Calculated properties

r²SCAN run on MoP (molybdenum phosphide) (P-6m2), Li_Mo center, rich limits set by the pure elements or spontaneous vacancies, ignoring other compounds (remark: not checked against measurements) finished: solution energy of Li under Mo-rich conditions, relative to bulk Li = 1.08 eV, solution energy of Li under P-rich conditions, relative to bulk Li = -0.34 eV
r²SCAN run on TiC (titanium carbide) (Fm-3m), S at a vacancy trap on the Ti sublattice, S next to 5 Ti and 6 C, host C displaced off the lattice sites, including the vacancy's formation, S taken from S2 gas, removed Ti referred to the pure element (remark: not checked against measurements) finished: dissolution energy neglecting zero-point vibrations = 5.26 eV, dissolution energy including zero-point vibrational energy = 5.31 eV
PBEsol on r2SCAN geometries run on Pd2Si (palladium silicide) (P-62m), Cu_Pd center, the lowest of the inequivalent sites, rich limits set by the pure elements or spontaneous vacancies, ignoring other compounds (remark: not checked against measurements) finished: solution energy of Cu under Pd-rich conditions, relative to bulk Cu = 0.89 eV, solution energy of Cu under Si-rich conditions, relative to bulk Cu = -0.25 eV
RPBE on rescaled r2SCAN geometries run on VSi2 (P6222), interstitial C, most stable site, C next to 4 Si and 4 V, C taken from CH4 with release of H2 (remark: not checked against measurements) finished: dissolution energy neglecting zero-point vibrations = 4.18 eV, impurity solution energy after r2SCAN zero-point correction = 3.63 eV
RPBE on r2SCAN geometries run on ZrSi2 (zirconium disilicide) (Cmcm), Ir_i center (remark: not checked against measurements) finished: E_sol(Ir) vs. bulk Ir = -0.97 eV
r²SCAN run on CoSi2 (Fm-3m), interstitial Cd (remark: not checked against measurements; it pushes an atom of Co off its site) finished: E_sol(Cd) vs. bulk Cd = 3.34 eV
RPBE run on Co (cobalt) (P6_3/mmc), one carbon atom captured by a single vacancy, ferromagnetic, C next to 5 Co, including the vacancy's formation, C taken from CH4 with release of H2 (remark: not checked against measurements) finished: dissolution energy neglecting zero-point vibrations = 3.74 eV, dissolution energy including zero-point vibrational energy = 3.19 eV
optB86b-vdW on r2SCAN geometries run on TaN (tantalum nitride) (P-6m2), Sn_i center (remark: not checked against measurements; it pushes an atom of N off its site) finished: E_sol(Sn) vs. bulk Sn = 14.55 eV
r2SCAN+rVV10 run on GeS2 in the amorphous state, one Xe atom, at one cell's lowest site, centred 3.71 Å from the nearest atom of the undisturbed glass, closest contact Xe to S 3.74 Å (remark: not checked against measurements; a learned potential made the glass) finished: incorporation energy relative to the isolated gas species (negative if bound) = -0.43 eV, zero-point energy correction to the solution energy = 0.01 eV
r²SCAN run on W (tungsten) (Pm-3n), Re_W center, the lowest of the inequivalent sites (remark: not checked against measurements) finished: E_sol(Re) vs. bulk Re = -0.30 eV
rev-vdW-DF2 on r2SCAN+rVV10 geometries run on Y2Si2O7 in the amorphous state, one Kr atom, at one cell's lowest site, centred 2.5 Å from the nearest atom of the undisturbed glass, closest contact Kr to O 2.76 Å (remark: not checked against measurements; a learned potential made the glass) finished: incorporation energy relative to the isolated gas species (negative if bound) = 0.88 eV
PBEsol on r2SCAN geometries run on MoC (P-6m2), interstitial In (remark: not checked against measurements; it pushes an atom of C off its site) finished: E_sol(In) vs. bulk In = 11.84 eV
PBEsol on rescaled r2SCAN geometries run on TaSi2 (tantalum disilicide) (P6_222), Cl at a vacancy trap on the Si sublattice, Cl next to 5 Ta and 7 Si, including the vacancy's formation, Cl taken from Cl2 gas, removed Si referred to the pure element (remark: not checked against measurements) finished: dissolution energy neglecting zero-point vibrations = 2.72 eV, impurity solution energy after r2SCAN zero-point correction = 2.74 eV
PBEsol on r2SCAN geometries run on Ru_i in amorphous SrTiO3, charge 0, mean over cells' lowest sites (remark: not checked against measurements; a learned potential made the glass) finished: E_sol vs. bulk Ru = 2.55 eV, solution energy relative to a free Ru atom = -5.22 eV
RPBE on r2SCAN geometries run on RhAl (Pm-3m), Y on Rh's site (remark: not checked against measurements; may not be converged with the cell's size) finished: dissolution energy of Y with elemental bulk Y and Rh as reference states = 3.74 eV
PBEsol on r2SCAN geometries run on Ni3Si (trinickel silicide) (Pm-3m), Ga_Si center, rich limits set by the pure elements or spontaneous vacancies, ignoring other compounds (remark: not checked against measurements) finished: solution energy of Ga under Ni-rich conditions, relative to bulk Ga = -1.35 eV, solution energy of Ga under Si-rich conditions, relative to bulk Ga = 0.77 eV
r²SCAN run on MoSi2 (I4/mmm), interstitial Cl, most stable site, Cl next to 2 Mo and 6 Si, Cl taken from Cl2 gas (remark: not checked against measurements) finished: dissolution energy neglecting zero-point vibrations = 8.25 eV, dissolution energy including zero-point vibrational energy = 8.30 eV
r²SCAN run on V2N (divanadium nitride) (P-31m), Cd_V center (remark: not checked against measurements) finished: dissolution energy of Cd with elemental bulk Cd and V as reference states = 4.38 eV
r2SCAN+rVV10 run on ZrSiO4 in the amorphous state, one Ar atom, at one cell's lowest site, centred 2.42 Å from the nearest atom of the undisturbed glass, closest contact Ar to O 2.65 Å (remark: not checked against measurements; a learned potential made the glass) finished: incorporation energy relative to the isolated gas species (negative if bound) = 0.46 eV, zero-point energy correction to the solution energy = 0.03 eV
HSE06 on r2SCAN geometries run on one Fe interstitial in FSG (SiOF) with 7% F, charge +1, Fermi level at mid-gap, mean over cells' lowest sites (remark: not checked against measurements; the glass is a bond-switching model) finished: solution energy relative to a free Fe atom = -1.42 eV
r2SCAN+rVV10 on r2SCAN geometries run on interstitial Ni atom in hydrogenated amorphous carbon (a-C:H) containing 36 at.% H, charge 0, mean over cells' lowest sites (remark: not checked against measurements; the glass is a bond-switching model) finished: E_sol vs. bulk Ni = 0.95 eV, solution energy relative to a free Ni atom = -3.90 eV
r²SCAN run on Nb2N (diniobium nitride) (P-31m), Bi_N center, the lowest of the inequivalent sites (remark: not checked against measurements) finished: solution energy of Bi relative to bulk Bi and N2 = 10.63 eV
RPBE on r2SCAN geometries run on NiSi2 (Fm-3m), Hf on Si's site, rich limits set by the pure elements or spontaneous vacancies, ignoring other compounds (remark: not checked against measurements) finished: solution energy of Hf under Ni-rich conditions, relative to bulk Hf = -0.37 eV, solution energy of Hf under Si-rich conditions, relative to bulk Hf = 0.10 eV
optB86b-vdW on r2SCAN geometries run on Mo3Si (trimolybdenum silicide) (Pm-3n), Al_Si center, rich limits set by the pure elements or spontaneous vacancies, ignoring other compounds (remark: not checked against measurements) finished: solution energy of Al under Mo-rich conditions, relative to bulk Al = -0.98 eV, solution energy of Al under Si-rich conditions, relative to bulk Al = 0.25 eV